Calculated properties

Calculations on Cd2Zn3Se5 [I-4m2] (+2.4% biaxial strain in the (001) plane) with HSE06 yield a strain component in the direction normal to (001) of -2.997 %.
Calculations on α-molybdenum monoboride (at 10 GPa) with HSE06 yield a calculated bandgap of 0.00 eV. Measurements on MoB (α, I41/amd) at ambient pressure find a band gap of 0 eV (metallic, no gap).
Calculations on BeCu2PbSe4 [Aem2] with PBEsol+D3(BJ) yield a density of states N(E) averaged over approximately E_F ± 0.4 eV of 0.391 states/eV per atom.
Calculations on Sn8GePb7 [P-4] with PBEsol yield a calculated bandgap of 0.00 eV.
Calculations on arsenic trisulfide [P-1] (+0.5% uniaxial strain along [010]) with HSE06+D3 yield a maximum distance from S to its first-shell neighbors of 2.264 angstrom and an average strain perpendicular to the loading direction of -0.109 %.
Calculations on Al3N2As [I-4m2] (+0.75% biaxial strain in the (001) plane) with r2SCAN (remark: doubtful: the gap is so narrow that the bands may be crossed or inverted) yield a calculated bandgap of 0.03 eV.
With SCAN, we obtain for Pt3Te2 [R32] an enthalpy of formation of -0.37 eV/atom.
Calculations on Sc2TiP3 [P-3m1] with r2SCAN yield a density of states N(E) averaged over approximately E_F ± 0.2 eV of 0.357 states/eV per atom.